Computed values

## amorphous SiO2 film surface with an areal OH density of 4.1/nm², reaction O-H* + Ti(NMe2)4 → O-Ti(NMe2)3* + HNMe2 (Ti(NMe2)4 = tetrakis(dimethylamido)titanium) at a full inhibitor layer of bis(dimethylamino)dimethylsilane (bound by SiMe2(NMe2)2 + H* → SiC4H12N* + C2H7N; 2.1 per nm²), less one molecule per cell,, surface cell area 1.45 nm², p = 10 Pa
transition-state theory on r²SCAN+rVV10 results
remark: not checked against measurements; one patch of a glass that a learned potential made; the reference layer relaxed to a lower form; the slab has a lower form; with estimated vibrations
Arrhenius activation energy referenced to the adsorbed state at 250 °C: 0.03 eV
log10(A / s⁻¹) for the reaction from the adsorbed state at 250 °C: 11.8
log10 of the rate constant from the adsorbed state in s⁻¹ at 250 °C: 11.5
lg(k_rev/s⁻¹), T = 250 °C: 7.5
lg of the reactive collision probability at the surface at 250 °C: -1.2